Simulation summary

pair of neutral O and Cu atoms in vacuum, lowest state found, referenced to the free atoms by scalar-relativistic r2SCAN (remark: not checked against measurements) => interaction energy ΔE$_{int}$ at 1.5 Å -2.702 eV
an isolated pair of neutral Cl and Tc atoms, lowest electronic state found, relative to the separate atoms by scalar-relativistic PBE0 (remark: not checked against measurements) => interaction energy ΔE$_{int}$ at 0.25 Å 7898.1 eV, interaction energy ΔE$_{int}$ at 0.3 Å 5211.2 eV, interaction energy ΔE$_{int}$ at 0.35 Å 3631.9 eV, interaction energy ΔE$_{int}$ at 0.4 Å 2544.0 eV, interaction energy ΔE$_{int}$ at 0.45 Å 1813.0 eV, interaction energy ΔE$_{int}$ at 0.5 Å 1331.1 eV
pair of neutral Cr and Au atoms in vacuum, lowest state found, referenced to the free atoms by scalar-relativistic ωB97M-V (remark: not checked against measurements) => interaction energy ΔE$_{int}$ at 1.3 Å 41.69 eV, interaction energy ΔE$_{int}$ at 1.4 Å 27.44 eV, interaction energy ΔE$_{int}$ at 1.5 Å 17.38 eV, interaction energy ΔE$_{int}$ at 1.6 Å 10.76 eV, interaction energy ΔE$_{int}$ at 1.8 Å 3.342 eV, interaction energy ΔE$_{int}$ at 2 Å -0.031 eV
an isolated pair of neutral Y and Os atoms, lowest electronic state found, relative to the separate atoms by scalar-relativistic CCSD(T) (remark: not checked against measurements; lacks spin-orbit coupling, which matters here) => interaction energy ΔE$_{int}$ at 1.1 Å 137.1 eV, interaction energy ΔE$_{int}$ at 1.2 Å 83.06 eV, interaction energy ΔE$_{int}$ at 1.3 Å 49.40 eV, interaction energy ΔE$_{int}$ at 1.4 Å 28.26 eV, interaction energy ΔE$_{int}$ at 1.5 Å 15.04 eV, interaction energy ΔE$_{int}$ at 1.6 Å 6.946 eV